First-principles data

Compound & System & Method & Remark & Result \\
\hline
vacant O site near the boundary between non-crystalline HfO$_2$ and non-crystalline In$_2$O$_3$ & 5.4 Å into the a-HfO$_2$ from interface 1 & r²SCAN & one site in one model; one charge is only metastable; the same calculation in HSE06 missed its lab check & thermodynamic transition level ε(+1/0) relative to the valence band maximum of amorphous In$_2$O$_3$ 2.28 eV \\
the gas-phase dissociative ionization e⁻ + AlH2(NMe3) → AlH(NMe3) + H⁺ + 2 e⁻ & - & PBE0-D3(BJ)//ωB97X-D3(BJ) & not checked against measurements & thermochemical threshold E$_{th}$(0 K) 16.18 eV \\
isolated neutral P–Br atom pair & energetically lowest electronic state obtained & scalar-relativistic r2SCAN & - & highest occupied molecular orbital (HOMO) energy at r = 0.5 Å -3.27 eV; highest occupied molecular orbital (HOMO) energy at r = 0.6 Å -3.27 eV; highest occupied molecular orbital (HOMO) energy at r = 0.7 Å -3.10 eV; highest occupied molecular orbital (HOMO) energy at r = 0.8 Å -3.30 eV; highest occupied molecular orbital (HOMO) energy at r = 0.9 Å -3.29 eV; highest occupied molecular orbital (HOMO) energy at r = 1 Å -3.30 eV \\
Si(100)-(2×1), with one OH and one H on each dimer, and every OH on the same side of the row & reaction O-H* + SiMe3(NMe2) → O-SiMe3* + HNMe2 (first ligand exchange), 1.18 nm² cell & RPBE//r2SCAN+rVV10 & not checked against measurements & ΔE$_{ads}$ before reaction (negative if bound) 0.05 eV; reaction energy ΔE, separated reactants → separated products -0.58 eV; reaction energy excluding product desorption (separated reactants to adsorbed products) -0.42 eV; energy required to desorb the gaseous product -0.16 eV \\
Si(OEt)4 adsorbed on α-cristobalite SiO2(101) with 4.9 single silanols per nm² & intact molecule, surface coverage 0.61 nm^-2 & RPBE-D3//r2SCAN+rVV10 & the same calculation in r2SCAN+rVV10 missed its lab check & energy of adsorption, negative when adsorption is favorable -1.18 eV \\
SiClF$_3$* → SiF$_3$* + Cl* on the Si/Ti-terminated C54-TiSi$_2$(131) surface (lattice parameters a < b < c) & - & r2SCAN+rVV10//rev-vdW-DF2 & the same calculation in rev-vdW-DF2 missed its lab check & barrier height from the adsorbed reactant to the transition state 0.19 eV; E$_{TS}$ relative to the gas-phase reactant -0.52 eV \\
the gas-phase dissociative ionization e⁻ + CoHCl → CoCl + H⁺ + 2 e⁻ & - & PBE0-D3(BJ)//ωB97X-D3(BJ) & not checked against measurements & thermochemical threshold E$_{th}$(0 K) 16.29 eV \\
Si-N bond-breaking reaction in wet etching of silicon nitride by aqueous F⁻ (cluster model Si(OH)$_3$-NH$_2$) & plus 3 explicit H2O, etchant conc. 1 M, proceeding associatively & ωB97M-V/C-PCM//B3LYP-D4 & this method missed its lab check & ΔG$_{RC}$ relative to isolated reactants (T = 25 °C) 11.1 kJ mol⁻¹; free energy of the Si–F bond-forming transition state TS1 relative to the isolated reactants at 25 °C 40.8 kJ mol⁻¹; Gibbs free energy of the first intermediate (adduct) relative to the separated reactants at 25 °C 26.7 kJ mol⁻¹; Gibbs free energy of the second transition state (H transfer) relative to the separated reactants at 25 °C 40.5 kJ mol⁻¹; Gibbs free energy change from the separated reactants to the second intermediate, an adduct, at 25 °C 22.9 kJ mol⁻¹; Gibbs free energy of TS3 (H transfer) relative to the separated reactants at 25 °C 33.3 kJ mol⁻¹ \\